{"formula": "antiperovskite K3AuO", "case": "under 4.5 GPa", "xc": "DFT (PBEsol)", "lowest zone-centre optic mode frequency (negative when imaginary) [1/cm]": 48.51}
{"formula": "spinel Mg2GeO4", "xc": "AM05", "remark": "doubtful", "reciprocal of the direction-averaged inverse hole effective mass [m_e]": 0.902}